CdZn₄Te₅ [I-4m2], (100) facet, film thickness 8.9 Å by HSE06 → ionization potential (IP) 5.74 eV
YTeF [R-3m], neutral vacancy on the yttrium sublattice (next to 6 Te), 24-atom supercell by optB88-vdW → theoretical widest band gap in the vicinity of the Fermi level 0.535 eV, theoretical energy gap between occupied and unoccupied states 0.000 eV
K2PtCl6-type Rb₂WCl₆, neutral vacancy on the rubidium sublattice, 36 atoms per supercell, pure elements as reference by r2SCAN → formation energy E_f 3.08 eV
Ba₂MnO₃ [C2/c], (001) facet, film thickness 19.0 Å by HSE03 (remark: not the ground state) → conduction band minimum below the vacuum level 1.32 eV